First-principles data

The 119Sn Mössbauer spectrum of rhombohedral Rh3In3Sn (space group R-3m) was studied in DFT (r2SCAN), where its isomer shift against CaSnO3 or SnO2 (Sn) equals 1.48 mm/s, its quadrupole splitting (Sn) equals -1.24 mm/s, its field gradient Vzz (Sn) equals 15.0 ×10²¹ V/m² and its field gradient's asymmetry (Sn) equals 0.00.

monoclinic BaP4O11 (space group P21/c) was studied in DFT (r2SCAN), where its mean Bader charge (Ba) equals 1.77 e, its mean Bader charge (P) equals 3.87 e and its mean Bader charge (O) equals -1.57 e.

orthorhombic CaRh5P2 (space group Immm) was studied in DFT (r2SCAN), where its plasma frequency equals 3.70 eV, its rms Fermi velocity equals 4.15 ×10⁵ m/s, its resistivity times mean free path equals 16.6 ×10⁻¹⁶ Ω m², its lowest plasma frequency equals 2.95 eV, its highest plasma frequency equals 4.06 eV and its resistivity times mean free path along best axis equals 14.1 ×10⁻¹⁶ Ω m².

Within DFT (r2SCAN), monoclinic NaFeTiS3 (space group P21/m) is found to have a field gradient Vzz (Na) of 0.61 ×10²¹ V/m², a field gradient's asymmetry (Na) of 0.36, a quadrupole coupling size (Na) of 1.52 MHz, a highest NQR line (Na) of 0.779 MHz, a field gradient Vzz (Fe) of -8.37 ×10²¹ V/m² and a field gradient's asymmetry (Fe) of 0.37.

cubic La3ZrO (space group Pm-3m) was studied in r2SCAN+rVV10, where its bulk modulus equals 66 GPa.

Within hybrid DFT (HSE06), monoclinic Na3P3O6N3H3·H2O (space group C2) is found to have a theoretical band gap of 6.57 eV.

Within r2SCAN+rVV10, C6H12O (space group Pc) is found to have an electron density of states mass of 3.4 m_e, an effective density of conduction states at 300 K of 1.6e+20 per cm³, a distance to the next conduction band of 0.04 eV, a hole mass of 12 m_e, a hole density of states mass of 9.7 m_e and an effective density of valence states at 300 K of 7.6e+20 per cm³.

Within r2SCAN+rVV10, tetragonal Tl2AgCuSe4 (space group I-4) is found to have a permittivity at 633 nm (ε1) of 3.5 and a permittivity at 633 nm (ε2) of 8.3.